Simulation summary

Within revPBE+D3(BJ), AgCu2In (Pm) (remark: doubtful: it includes the strain energy of another functional's geometry) is found to have an E_f of 0.06 eV/atom.

CdSn5O6 (P4mm) was studied in rev-vdW-DF2, where its E_f equals -1.32 eV/atom.

Within PBE, ordered Sn0.75Si0.25O2 (Cmmm) (remark: doubtful: it includes the strain energy of another functional's geometry) is found to have an E_f of -1.79 eV/atom.

Ga3AlNAs3 (Cm) was studied in PBE+D3(BJ) (remark: doubtful: it includes the strain energy of another functional's geometry), where its E_f equals -0.27 eV/atom.

Within PBEsol, ordered Ta0.5Nb0.5Bi (Imm2) is found to have an E_f of 0.46 eV/atom.

Cu3AsSe2S2 (Cmm2) was studied in PBE, where its E_f equals -0.01 eV/atom.

GaInAsBi (R3m) was studied in AM05, where its E_f equals -0.09 eV/atom.

Within LDA, Nb3WO8 (C2/m) (remark: doubtful: it includes the strain energy of another functional's geometry) is found to have an E_f of -2.68 eV/atom.

Within MACE-MPA-0 (machine-learned potential), RbPt2S3 (R-3m) is found to have an E_f of -0.69 eV/atom.

Within LDA, SnGeSi2O8 (P3m1) (remark: doubtful: it includes the strain energy of another functional's geometry) is found to have an E_f of -2.20 eV/atom.

Within MACE-MPA-0 (machine-learned potential), BaSrHf2O6 (Fm-3m) is found to have an E_f of -3.52 eV/atom.

Within r2SCAN, SrLaCuO4 (Cmcm) is found to have an E_f of -2.52 eV/atom.